r2SCAN gives a Ga atom (bonded to 4 O; 2.31 Å from the defect) at an O vacancy holding two H (charge +2; as one H on metal and a hydroxyl; the missing O was bonded to 3 Ga; nearest metals Ga at 1.9 Å, Ga at 2.2 Å, Ga at 2.3 Å, In at 3.5 Å and Ga at 3.7 Å) in amorphous indium gallium oxide with an atomic In:Ga ratio of 1:5 (remark: not checked against measurements; a learned potential made the glass; without the cell's charged background, about 0.2 eV higher per unit of positive charge; with the core hole its sign may differ) an initial-state chemical shift of the Ga 1s binding energy from its mean in the defect-free film of 0.27 eV and a Ga 1s BE shift (initial state only, same atom, defective minus pristine) of 0.35 eV.
r2SCAN predicts that a Ga atom (bonded to 5 O; 2.08 Å from the defect) at an O vacancy (charge 0; the missing O was bonded to 2 In and 2 Ga; nearest metals In at 1.8 Å, Ga at 2.1 Å, Ga at 2.1 Å, In at 2.6 Å and Ga at 3.3 Å) in amorphous indium gallium oxide with an atomic In:Ga ratio of 1:2 (remark: not checked against measurements; a learned potential made the glass; with the core hole its sign may differ) has an initial-state chemical shift of the Ga 1s binding energy from its mean in the defect-free film of 0.47 eV and a Ga 1s BE shift (initial state only, same atom, defective minus pristine) of 0.45 eV.